Calculated properties

| crystal | symmetry | system | method | density of states within about 0.2 eV of the Fermi level [states/eV per atom] | spin polarisation near the Fermi level [%] | largest spin moment on one atom [μB] |
|---|---|---|---|---|---|---|
| (1 0 0)-oriented Co2Pt5Ni3 surface | C2/m | 16.3 Å film | SOGGA | 1.337 | -59.79 | 2.005 |